DFT results

[r2SCAN+rVV10] tetragonal iron(II) sulfide: effective mass of conduction electrons within the a–b plane = 1.4 m_0, effective mass of electrons along the crystallographic c axis = 1.8 m_0
[DFT (r2SCAN)] triclinic Y4(Te4O10)(SO4)4 (space group P-1): effective mass of electrons along the crystallographic c axis = 0.51 m_0, me* at 2° from a = 4.5 m_0, electron effective mass m* parallel to the reciprocal axis b* = 21 m_0
[DFT (r2SCAN)] orthorhombic MgInGaS4 (space group Imma): effective mass of electrons along the crystallographic a axis = 0.15 m_0, effective mass of electrons along the crystallographic c axis = 0.18 m_0, me* along b = 0.21 m_0
[r2SCAN+U] MnWO4 (space group Cmcm): effective mass of electrons along the crystallographic a axis = 5.6 m_0, me* along b = 6.0 m_0, effective mass of electrons along the crystallographic c axis = 8.8 m_0
[r2SCAN+rVV10] monoclinic Rb3SmTb2Te6 (space group C2/m): effective mass of electrons along the crystallographic a axis = 0.42 m_0, me* along b = 0.42 m_0, out-of-plane (⊥ ab) electron effective mass m* = 0.72 m_0
[r2SCAN+U+rVV10] Ni3O(OH)4 (space group P-3m1): effective mass of conduction electrons within the a–b plane = 0.39 m_0, effective mass of electrons along the crystallographic c axis = 0.42 m_0
[r2SCAN+rVV10] Ba3P2S8 (space group P-3m1): effective mass of conduction electrons within the a–b plane = 0.42 m_0, effective mass of electrons along the crystallographic c axis = 0.83 m_0
[r2SCAN+rVV10] monoclinic SrSb2F10 (space group Cc): me* along b = 1.5 m_0, effective mass of electrons along the crystallographic c axis = 1.6 m_0, conduction-band effective mass along the bc-plane normal = 2.5 m_0
[r2SCAN+rVV10] CsBaAsSe4 (space group P21/m): me* along b = 0.39 m_0, me* (15° from [001]) = 0.87 m_0, conduction-band effective mass 15° off the bc-plane normal = 1.4 m_0
[DFT (r2SCAN)] AgVTeO5 (space group P21/c): electron mass 7° off the ab-plane normal = 2.0 m_0, me* at 7° from a = 7.9 m_0, me* along b = 12 m_0
[DFT (r2SCAN)] Ba3Bi(BO3)3 (space group R-3): effective mass of conduction electrons within the a–b plane = 3.0 m_0, effective mass of electrons along the crystallographic c axis = 2.0 m_0
[r2SCAN+rVV10] monoclinic RbK2PaS4 (space group P2/m): me* along b = 3.2 m_0
[DFT (r2SCAN)] CsCaCuH4 (space group P21/m): conduction-band effective mass 25° off the bc-plane normal = 0.70 m_0, me* along b = 0.79 m_0, electron effective mass at 5° from [10−1] = 1.7 m_0
[r2SCAN+rVV10] monoclinic NiS6F2 (space group C2/m): conduction-band effective mass 13° off the bc-plane normal = 0.66 m_0, me* along b = 1.7 m_0, me* (13° from [001]) = 8.1 m_0
[DFT (r2SCAN)] rhombohedral CaB2TeO6 (space group R-3): effective mass of conduction electrons within the a–b plane = 0.94 m_0, effective mass of electrons along the crystallographic c axis = 1.9 m_0
[r2SCAN+rVV10] monoclinic ordered Na1.5Li0.5PuSe3 (space group C2/m): me* at 9° from a = 5.5 m_0, me* along b = 22 m_0, electron mass 9° off the ab-plane normal = 30 m_0
[r2SCAN+U] double perovskite Sr2MnTeO6 (space group P21/c): me* along b = 0.44 m_0, electron mass 8° off the ab-plane normal = 0.46 m_0, me* at 8° from a = 0.50 m_0
[r2SCAN+U+rVV10] monoclinic KMgTiBr6 (space group Cc): me* along b = 8.4 m_0, conduction-band effective mass 11° off the bc-plane normal = 19 m_0
[r2SCAN+rVV10] monoclinic Bi2Sn3S6 (space group C2/m): me* along b = 0.17 m_0, conduction-band effective mass 12° off the bc-plane normal = 0.19 m_0, me* (12° from [001]) = 1.5 m_0
[r2SCAN+rVV10] monoclinic Tl3Pr2NdTe6 (space group C2/m): effective mass of electrons along the crystallographic a axis = 0.40 m_0, me* along b = 0.40 m_0, out-of-plane (⊥ ab) electron effective mass m* = 3.0 m_0
[DFT (r2SCAN)] trigonal SrCd2P2 (space group P-3m1): effective mass of conduction electrons within the a–b plane = 0.13 m_0, effective mass of electrons along the crystallographic c axis = 0.48 m_0
[r2SCAN+U] Li4CoF6 (space group Cmcm): effective mass of electrons along the crystallographic a axis = 18 m_0
[DFT (r2SCAN)] YbCd4O(BO3)3 (space group Cm): effective mass of electrons along the crystallographic c axis = 18 m_0
[r2SCAN+rVV10] Ag3ReBr7 (space group Cm): me* at 8° from a = 1.4 m_0, me* along b = 3.4 m_0, electron mass 8° off the ab-plane normal = 5.9 m_0